Simulation summary

Compound; Symmetry; Case; Method; Remark; Result; experiment
Cu2 Mg1 Pb1 Te4; No. 121; -; hybrid DFT (HSE06); doubtful; calculated E_g (direct) 0.209 eV; -
stannite-type Cu2HgGeS4; -; under biaxial strain of +0.5% in the (110) plane; hybrid DFT (HSE06); -; calculated electronic band gap 1.18 eV; unstrained Cu2HgGeS4 (high-temperature orthorhombic, Pmn21): band gap 1.6 eV
Cd1 Sb2; No. 33; -; DFT (LDA); -; bulk modulus B_0 42 GPa; -
PdIn2SnBi; P3m1; on the lattice of CuIn2SnBi; DFT (PBEsol); -; lowest zone-centre optic mode frequency (negative when imaginary) 60.60 cm^-1; -
wolframite-type ScTaO4; -; under biaxial strain of -0.75% in the (010) plane; DFT (PBEsol); -; lowest zone-centre optic mode frequency (negative when imaginary) 113.8 cm^-1; -
S1 Te1 V1; No. 156; -; TASK; -; "density of states within about 0.2 eV of the Fermi energy 0.760 states/eV per atom; near-E_F spin polarization 78.75 %; highest spin magnetic moment among all atomic sites 1.886 Bohr magnetons"; -
Mo2PtNi; Pmmm; -; DFT (r2SCAN); -; formation energy -0.14 eV per atom; -
Ag2 Hg1 Pb1 S1 Te3; No. 8; -; DFT (r2SCAN); -; mean bond length between the Pb site and its 4 nearest neighbours 2.833 angstrom; -